Calculated properties

HSE06 gives α-bismuth iron oxide a computed smallest direct gap of 3.365 eV and a largest spin moment on one atom of 4.127 μB. As measured, it has an ordered moment of 3.8 μB (for Fe, approximate).